Computed values

## single gas-phase pair of neutral S and Zn atoms, lowest state found, referenced to the free atoms
scalar-relativistic PBE0 results
remark: not checked against measurements
interaction energy at a separation of 0.5 Å: 931.2 eV
interaction energy at a separation of 0.6 Å: 520.6 eV
interaction energy at a separation of 0.7 Å: 288.2 eV
interaction energy at a separation of 0.8 Å: 166.5 eV
interaction energy at a separation of 0.9 Å: 101.1 eV
interaction energy at a separation of 1 Å: 63.70 eV

## an isolated pair of neutral Cl and Ru atoms, lowest electronic state found, relative to the separate atoms
scalar-relativistic ωB97M-V results
remark: not checked against measurements
interaction energy at a separation of 0.6 Å: 779.4 eV
interaction energy at a separation of 0.7 Å: 473.3 eV
interaction energy at a separation of 0.8 Å: 290.3 eV
interaction energy at a separation of 0.9 Å: 174.4 eV
interaction energy at a separation of 1 Å: 105.9 eV
interaction energy at a separation of 1.1 Å: 65.20 eV

## single gas-phase pair of neutral S and Pb atoms, lowest state found, referenced to the free atoms
scalar-relativistic ωB97M-V results
remark: not checked against measurements
interaction energy at a separation of 0.3 Å: 7717.5 eV
interaction energy at a separation of 0.35 Å: 5217.2 eV
interaction energy at a separation of 0.4 Å: 3637.5 eV
interaction energy at a separation of 0.45 Å: 2593.3 eV
interaction energy at a separation of 0.5 Å: 1893.6 eV
interaction energy at a separation of 0.6 Å: 1078.3 eV

## an isolated pair of neutral Co and Xe atoms, lowest electronic state found, relative to the separate atoms
scalar-relativistic r²SCAN results
remark: not checked against measurements; r2SCAN's free Co atom has a configuration that isn't the lowest in CCSD(T)
interaction energy at a separation of 1.6 Å: 11.71 eV
interaction energy at a separation of 1.8 Å: 4.907 eV
interaction energy at a separation of 2 Å: 2.102 eV
interaction energy at a separation of 2.2 Å: 0.827 eV
interaction energy at a separation of 2.4 Å: 0.234 eV
interaction energy at a separation of 2.6 Å: 0.014 eV

## an isolated pair of neutral K and Pb atoms, lowest electronic state found, relative to the separate atoms
scalar-relativistic LDA results
remark: not checked against measurements; lacks spin-orbit coupling, which matters here
interaction energy at a separation of 2.8 Å: -1.229 eV

## an isolated pair of neutral Li and Xe atoms, lowest electronic state found, relative to the separate atoms
scalar-relativistic MP2 results
remark: not checked against measurements
interaction energy at a separation of 2.6 Å: 0.279 eV
interaction energy at a separation of 2.8 Å: 0.186 eV
interaction energy at a separation of 3 Å: 0.133 eV
interaction energy at a separation of 3.25 Å: 0.089 eV
interaction energy at a separation of 3.5 Å: 0.058 eV

## single gas-phase pair of neutral Mg and Cl atoms, lowest state found, referenced to the free atoms
scalar-relativistic r²SCAN results
remark: not checked against measurements
interaction energy at a separation of 0.4 Å: 996.1 eV
interaction energy at a separation of 0.45 Å: 754.4 eV
interaction energy at a separation of 0.5 Å: 558.4 eV
interaction energy at a separation of 0.6 Å: 314.7 eV
interaction energy at a separation of 0.7 Å: 189.1 eV
interaction energy at a separation of 0.8 Å: 120.7 eV

## single gas-phase pair of neutral Ge and Ru atoms, lowest state found, referenced to the free atoms
scalar-relativistic PBE0 results
remark: not checked against measurements
interaction energy at a separation of 0.7 Å: 636.6 eV
interaction energy at a separation of 0.8 Å: 385.1 eV
interaction energy at a separation of 0.9 Å: 241.2 eV
interaction energy at a separation of 1 Å: 152.6 eV
interaction energy at a separation of 1.1 Å: 96.36 eV
interaction energy at a separation of 1.2 Å: 59.98 eV

## an isolated pair of neutral Ar and Tl atoms, lowest electronic state found, relative to the separate atoms
scalar-relativistic ωB97M-V results
remark: not checked against measurements; lacks spin-orbit coupling, which matters here
interaction energy at a separation of 1.6 Å: 18.78 eV
interaction energy at a separation of 1.8 Å: 9.388 eV
interaction energy at a separation of 2 Å: 4.745 eV
interaction energy at a separation of 2.2 Å: 2.393 eV
interaction energy at a separation of 2.4 Å: 1.182 eV
interaction energy at a separation of 2.6 Å: 0.559 eV

## single gas-phase pair of neutral Be and Xe atoms, lowest state found, referenced to the free atoms
scalar-relativistic r²SCAN results
remark: not checked against measurements
interaction energy at a separation of 2.6 Å: 0.607 eV
interaction energy at a separation of 2.8 Å: 0.373 eV
interaction energy at a separation of 3 Å: 0.225 eV
interaction energy at a separation of 3.25 Å: 0.113 eV
interaction energy at a separation of 3.5 Å: 0.052 eV
interaction energy at a separation of 3.75 Å: 0.020 eV

## an isolated pair of neutral C and As atoms, lowest electronic state found, relative to the separate atoms
scalar-relativistic ωB97M-V results
remark: not checked against measurements
interaction energy at a separation of 0.4 Å: 814.4 eV
interaction energy at a separation of 0.45 Å: 578.4 eV
interaction energy at a separation of 0.5 Å: 419.2 eV
interaction energy at a separation of 0.6 Å: 234.2 eV
interaction energy at a separation of 0.7 Å: 139.8 eV
interaction energy at a separation of 0.8 Å: 86.32 eV

## an isolated pair of neutral Li and V atoms, lowest electronic state found, relative to the separate atoms
scalar-relativistic ωB97M-V results
remark: not checked against measurements
interaction energy at a separation of 1.3 Å: 5.225 eV
interaction energy at a separation of 1.4 Å: 3.760 eV
interaction energy at a separation of 1.5 Å: 2.466 eV
interaction energy at a separation of 1.6 Å: 1.513 eV
interaction energy at a separation of 1.8 Å: 0.238 eV
interaction energy at a separation of 2 Å: -0.503 eV

## an isolated pair of neutral Cr and As atoms, lowest electronic state found, relative to the separate atoms
scalar-relativistic Hartree-Fock results
remark: not checked against measurements
interaction energy at a separation of 0.6 Å: 715.7 eV
interaction energy at a separation of 0.7 Å: 434.5 eV
interaction energy at a separation of 0.8 Å: 275.6 eV
interaction energy at a separation of 0.9 Å: 176.4 eV
interaction energy at a separation of 1 Å: 112.7 eV
interaction energy at a separation of 1.1 Å: 72.19 eV

## single gas-phase pair of neutral H and Mg atoms, lowest state found, referenced to the free atoms
scalar-relativistic Hartree-Fock results
remark: not checked against measurements
interaction energy at a separation of 0.05 Å: 2541.9 eV
interaction energy at a separation of 0.07 Å: 1641.9 eV
interaction energy at a separation of 0.1 Å: 998.3 eV
interaction energy at a separation of 0.125 Å: 711.4 eV
interaction energy at a separation of 0.15 Å: 527.5 eV
interaction energy at a separation of 0.2 Å: 313.1 eV

## single gas-phase pair of neutral Se and Ir atoms, lowest state found, referenced to the free atoms
scalar-relativistic CCSD(T) results
remark: not checked against measurements; lacks spin-orbit coupling, which matters here
interaction energy at a separation of 1.1 Å: 129.0 eV
interaction energy at a separation of 1.2 Å: 79.24 eV
interaction energy at a separation of 1.3 Å: 47.91 eV
interaction energy at a separation of 1.4 Å: 28.11 eV
interaction energy at a separation of 1.5 Å: 15.52 eV
interaction energy at a separation of 1.6 Å: 7.557 eV

## an isolated pair of neutral Te and Ba atoms, lowest electronic state found, relative to the separate atoms
scalar-relativistic MP2 results
remark: not checked against measurements
interaction energy at a separation of 1 Å: 341.4 eV
interaction energy at a separation of 1.1 Å: 231.0 eV
interaction energy at a separation of 1.2 Å: 160.2 eV
interaction energy at a separation of 1.3 Å: 112.9 eV
interaction energy at a separation of 1.4 Å: 80.14 eV
interaction energy at a separation of 1.5 Å: 56.75 eV

## single gas-phase pair of neutral He and Rh atoms, lowest state found, referenced to the free atoms
scalar-relativistic Hartree-Fock results
remark: not checked against measurements
interaction energy at a separation of 0.07 Å: 10567.0 eV
interaction energy at a separation of 0.1 Å: 6146.1 eV
interaction energy at a separation of 0.125 Å: 4241.2 eV
interaction energy at a separation of 0.15 Å: 3072.2 eV
interaction energy at a separation of 0.2 Å: 1802.0 eV
interaction energy at a separation of 0.25 Å: 1172.3 eV

## an isolated pair of neutral Mg and V atoms, lowest electronic state found, relative to the separate atoms
scalar-relativistic ωB97M-V results
remark: not checked against measurements
interaction energy at a separation of 1.6 Å: 6.724 eV
interaction energy at a separation of 1.8 Å: 3.558 eV
interaction energy at a separation of 2 Å: 1.730 eV
interaction energy at a separation of 2.2 Å: 0.664 eV
interaction energy at a separation of 2.4 Å: 0.125 eV
interaction energy at a separation of 2.6 Å: -0.109 eV

## single gas-phase pair of neutral Na and Mo atoms, lowest state found, referenced to the free atoms
scalar-relativistic LDA results
remark: not checked against measurements
interaction energy at a separation of 1.1 Å: 55.21 eV
interaction energy at a separation of 1.2 Å: 36.68 eV
interaction energy at a separation of 1.3 Å: 24.55 eV
interaction energy at a separation of 1.4 Å: 16.37 eV
interaction energy at a separation of 1.5 Å: 11.10 eV
interaction energy at a separation of 1.6 Å: 7.752 eV

## single gas-phase pair of neutral Pt and Au atoms, lowest state found, referenced to the free atoms
scalar-relativistic Hartree-Fock results
remark: not checked against measurements; lacks spin-orbit coupling, which matters here
interaction energy at a separation of 2 Å: 3.542 eV
interaction energy at a separation of 2.2 Å: 0.586 eV
interaction energy at a separation of 2.4 Å: -0.549 eV

## single gas-phase pair of neutral Al and Hg atoms, lowest state found, referenced to the free atoms
scalar-relativistic CCSD(T) results
remark: not checked against measurements
interaction energy at a separation of 1.2 Å: 55.37 eV
interaction energy at a separation of 1.3 Å: 36.61 eV
interaction energy at a separation of 1.4 Å: 24.45 eV
interaction energy at a separation of 1.5 Å: 16.43 eV
interaction energy at a separation of 1.6 Å: 11.04 eV
interaction energy at a separation of 1.8 Å: 4.874 eV

## single gas-phase pair of neutral Nb and Au atoms, lowest state found, referenced to the free atoms
scalar-relativistic LDA results
remark: not checked against measurements
interaction energy at a separation of 0.8 Å: 687.6 eV
interaction energy at a separation of 0.9 Å: 412.0 eV
interaction energy at a separation of 1 Å: 251.3 eV
interaction energy at a separation of 1.1 Å: 155.7 eV
interaction energy at a separation of 1.2 Å: 97.34 eV
interaction energy at a separation of 1.3 Å: 61.02 eV

## an isolated pair of neutral Ge and La atoms, lowest electronic state found, relative to the separate atoms
scalar-relativistic MP2 results
remark: not checked against measurements; less sure, as one determinant describes the pair poorly
interaction energy at a separation of 0.8 Å: 511.2 eV
interaction energy at a separation of 1.5 Å: 26.65 eV
interaction energy at a separation of 1.6 Å: 17.01 eV

## single gas-phase pair of neutral P and Te atoms, lowest state found, referenced to the free atoms
scalar-relativistic r²SCAN results
remark: not checked against measurements
interaction energy at a separation of 0.6 Å: 858.1 eV
interaction energy at a separation of 0.7 Å: 518.7 eV
interaction energy at a separation of 0.8 Å: 318.0 eV
interaction energy at a separation of 0.9 Å: 202.6 eV
interaction energy at a separation of 1 Å: 133.9 eV
interaction energy at a separation of 1.1 Å: 90.63 eV

## an isolated pair of neutral Co and Hf atoms, lowest electronic state found, relative to the separate atoms
scalar-relativistic LDA results
remark: not checked against measurements
interaction energy at a separation of 0.7 Å: 672.1 eV
interaction energy at a separation of 0.8 Å: 367.9 eV
interaction energy at a separation of 0.9 Å: 206.9 eV

## single gas-phase pair of neutral Ni and La atoms, lowest state found, referenced to the free atoms
scalar-relativistic MP2 results
remark: not checked against measurements; less sure, as one determinant describes the pair poorly
interaction energy at a separation of 1.1 Å: 83.60 eV
interaction energy at a separation of 1.2 Å: 49.57 eV

## single gas-phase pair of neutral He and Ar atoms, lowest state found, referenced to the free atoms
scalar-relativistic PBE0 results
remark: the same calculation in r2SCAN missed its lab check on noble gases' repulsion below 80 eV
interaction energy at a separation of 2 Å: 0.604 eV
interaction energy at a separation of 2.2 Å: 0.274 eV
interaction energy at a separation of 2.4 Å: 0.119 eV
interaction energy at a separation of 2.6 Å: 0.049 eV
interaction energy at a separation of 2.8 Å: 0.017 eV

## single gas-phase pair of neutral C and Hf atoms, lowest state found, referenced to the free atoms
scalar-relativistic MP2 results
remark: not checked against measurements
interaction energy at a separation of 0.2 Å: 6929.0 eV
interaction energy at a separation of 0.25 Å: 4204.6 eV
interaction energy at a separation of 0.35 Å: 1846.5 eV
interaction energy at a separation of 0.4 Å: 1275.3 eV
interaction energy at a separation of 0.45 Å: 902.3 eV
interaction energy at a separation of 0.5 Å: 654.2 eV

## an isolated pair of neutral Ti and Zn atoms, lowest electronic state found, relative to the separate atoms
scalar-relativistic ωB97M-V results
remark: not checked against measurements
interaction energy at a separation of 0.5 Å: 1151.1 eV
interaction energy at a separation of 0.6 Å: 605.5 eV
interaction energy at a separation of 0.7 Å: 346.3 eV
interaction energy at a separation of 0.8 Å: 211.9 eV
interaction energy at a separation of 0.9 Å: 134.7 eV
interaction energy at a separation of 1 Å: 86.69 eV

## single gas-phase pair of neutral Tc and Cs atoms, lowest state found, referenced to the free atoms
scalar-relativistic Hartree-Fock results
remark: not checked against measurements
interaction energy at a separation of 1.4 Å: 58.32 eV
interaction energy at a separation of 1.5 Å: 39.89 eV
interaction energy at a separation of 1.6 Å: 27.54 eV
interaction energy at a separation of 1.8 Å: 13.73 eV
interaction energy at a separation of 2 Å: 7.531 eV
interaction energy at a separation of 2.2 Å: 4.526 eV

## an isolated pair of neutral Ar and Pd atoms, lowest electronic state found, relative to the separate atoms
scalar-relativistic r²SCAN results
remark: not checked against measurements
interaction energy at a separation of 0.25 Å: 8759.7 eV
interaction energy at a separation of 0.3 Å: 5835.7 eV
interaction energy at a separation of 0.35 Å: 4013.2 eV
interaction energy at a separation of 0.4 Å: 2794.2 eV
interaction energy at a separation of 0.45 Å: 2009.1 eV
interaction energy at a separation of 0.5 Å: 1483.9 eV

## single gas-phase pair of neutral Se and Y atoms, lowest state found, referenced to the free atoms
scalar-relativistic LDA results
remark: not checked against measurements
interaction energy at a separation of 1.3 Å: 47.71 eV
interaction energy at a separation of 1.4 Å: 30.95 eV
interaction energy at a separation of 1.5 Å: 19.32 eV
interaction energy at a separation of 1.6 Å: 10.96 eV
interaction energy at a separation of 1.8 Å: 0.907 eV
interaction energy at a separation of 2 Å: -3.751 eV